Computed values

Within r2SCAN, neutral interstitial carbon (C_i) in Ag-Sn compound Ag7Sn (space group Fm-3m) (32-atom simulation cell, Ag-rich chemical potentials) is found to have a formation energy of 3.90 eV.
Within HSE06, a neutral selenium vacancy (V_Se) (next to 6 Pb) in Pb5SnS4Se2 (space group Pm) (supercell of 24 atoms) is found to have a calculated energy of the lowest unoccupied state relative to the highest occupied state of 0.139 eV.
Within HISS, the (010) surface of Sn5Se6 (space group C2/m) (18.4 Å film) is found to have a work function of 4.90 eV.
Within HSE06, a neutral lithium vacancy (V_Li) (6-fold site) in Li2SiTeO6 (space group R3) (supercell of 70 atoms) is found to have a calculated max. energy gap near EF of 5.222 eV, a calculated energy of the lowest unoccupied state relative to the highest occupied state of 0.000 eV, a net spin magnetisation per cell of 1 μB and a largest local spin magnetic moment μ_spin of 0.162 μB.
Within HSE06+D3(BJ), an atomically thin sheet of HfNbSn2S8 (hafnium niobium tin sulfide) (space group Pm) (2 monolayers) (remark: doubtful) is found to have a work function of 5.77 eV.
A neutral Zn-on-Mg antisite (site 2 of 3) in Mg3Cd3Zn2O8 (space group Amm2) (32-atom cell, from the pure elements) was studied in PBEsol+D3(BJ) (remark: doubtful: it includes the strain energy of another functional's geometry), where its formation energy equals 2.79 eV.
Within r2SCAN, β-OsP4 (space group P-1) is found to have a calculated bandgap of 1.47 eV. Experiment gives OsP4 (P-1) a band gap of 0.6 eV (h, triclinic, powder, 450 to 500 K, thermal gap, twice the resistivity activation energy, resistivity vs temperature).
Substitutional magnesium on the silicon site (Mg_Si) in Heusler MnFe2Si (on 1 of 8 sublattice sites) was studied in r2SCAN (remark: doubtful), where its mean density of states in a window of roughly ±0.4 eV centred on EF equals 0.613 states/eV per atom, its DOS spin polarization near EF equals 87.03 %, its net spin magnetisation per cell equals 22 μB and its largest local spin magnetic moment μ_spin equals 2.930 μB.